Calculated properties

ZrAlC in P4/nmm
functional: r²SCAN
density of states within about 0.2 eV of the Fermi level: 0.311 states/eV per atom
Drude plasma energy (mean over directions): 6.167 eV
Drude plasma energy (in the basal plane): 6.562 eV
Drude plasma energy (along c): 5.290 eV
resistivity times mean free path, ρλ (mean over directions): 11.02 10⁻¹⁶ Ω m²
resistivity times mean free path, ρλ (in the basal plane): 9.854 10⁻¹⁶ Ω m²

MnAgGa in P63/mmc
functional: GGA-PBEsol
density of states within about 0.2 eV of the Fermi level: 0.602 states/eV per atom
spin polarisation near the Fermi level: -43.61 %
largest spin moment on one atom: 3.473 μB

AgCuAl2 in I-4m2
functional: LDA
density of states within about 0.2 eV of the Fermi level: 0.346 states/eV per atom
mean Fermi velocity: 9.606 10⁵ m/s

WMoPt2 in Pmm2
functional: r2SCAN+SOC
density of states within about 0.2 eV of the Fermi level: 0.641 states/eV per atom
mean Fermi velocity: 3.866 10⁵ m/s

TaGa2Al3 in P-4m2
functional: r2SCAN+SOC
density of states within about 0.2 eV of the Fermi level: 0.438 states/eV per atom

SrMgAu2Si2 in P-3m1
functional: HSE
density of states within about 0.2 eV of the Fermi level: 0.302 states/eV per atom
shear modulus (Hill average): 43.08 GPa
Young's modulus (Hill average): 109.3 GPa
elastic constant C11: 182.2 GPa
elastic constant C12: 64.91 GPa
elastic constant C13: 41.99 GPa

Pd6Ag2B in Fm-3m
functional: SCAN
remark: doubtful
density of states within about 0.2 eV of the Fermi level: 0.323 states/eV per atom

Nb2W5 in R-3m
functional: GGA-PBEsol
density of states within about 0.2 eV of the Fermi level: 0.414 states/eV per atom
shear modulus (Hill average): 126.5 GPa
Young's modulus (Hill average): 330.1 GPa
elastic constant C11: 446.0 GPa
elastic constant C12: 194.0 GPa
elastic constant C13: 207.3 GPa